DFT results

Cl substituting for Al at the coincidence interface of NiAl(110) with bcc Ta(110), one impurity atom per 0.70 nm², near-coincidence match of 2:3 surface cells, in-plane rotation 0°, misfit accommodated by straining the tantalum 0.1% and 0.1% by RPBE (remark: the same calculation in r2SCAN missed its lab check; an idealized interface, with no sites tried inside the Ta; the conductor would break within itself first) → Rice-Wang ΔW_sep per solute, solute retained on the cleaved NiAl surface (< 0 embrittling) -2.18 eV
the reaction Ti(N(CH3)2)(NH2)(Cp)* → Ti(NH2)(Cp)* + N(CH3)2* on N/Ti-terminated TiN(100) by rev-vdW-DF2 (remark: this method missed its lab check) → E_a from the adsorbed reactant 1.55 eV
gas-phase reaction Mo(OiPr)6 → Mo(OiPr)5 + OiPr by a collision-limit estimate on r2SCAN-D4//PBE0-D3(BJ) (remark: not checked against measurements) → upper limit of log10 k∞ (k∞ in s⁻¹) at 200 °C -5.5, upper limit of log10 k∞ (k∞ in s⁻¹) at 300 °C -0.9, upper limit of log10 k∞ (k∞ in s⁻¹) at 400 °C 2.4
gas-phase reaction GeH(NMe2)3 → Ge(NMe2)3 + H by a collision-limit estimate on ωB97M-V//PBE0-D3(BJ) (remark: not checked against measurements) → upper limit of log10 k∞ (k∞ in s⁻¹) at 200 °C -20.3, upper limit of log10 k∞ (k∞ in s⁻¹) at 300 °C -13.8, upper limit of log10 k∞ (k∞ in s⁻¹) at 400 °C -9.2
gas-phase reaction cyclo[C(CH3)CH2CH2CHCHCH] → cyclo[C(CH3)CHCH2CHCHCH] + H by a collision-limit estimate on ωB97M-V//PBE0-D3(BJ) with Lindemann falloff (remark: not checked against measurements) → log10(k_max / s⁻¹) at 300 °C in 100 Pa N2, with k_max an upper bound on the rate constant -12.2
gas-phase dissociative electron attachment e⁻ + Hf(MeCp)2Me → Hf(MeCp)2⁻ + CH3 by PBE0-D3(BJ)//ωB97X-D3(BJ) (remark: not checked against measurements) → thermochemical threshold at 0 K 2.87 eV
monoclinic O2Zr, Zr-site Mg next to a H interstitial defect, charge -1, C1 symmetry, atom: the defect's H, with 1 O, 1 Mg and 1 Zr as neighbours by DFT (r2SCAN) → H···O distance to the nearest acceptor that the O–H bond points toward 1.75 angstrom, O···O distance to the nearest acceptor that the O–H bond points toward 2.62 angstrom, θ(O-H...O) to the closest acceptor in front of the O-H bond 144 degrees
gaseous SBr, name: sulfur monobromide by binary-encounter-Bethe (BEB) theory on Hartree-Fock orbitals with an ωB97M-V threshold (remark: not checked against measurements) → σ_max (total electron-impact ionization) 7.41 Å², electron energy at the peak of the ionisation cross section 62 eV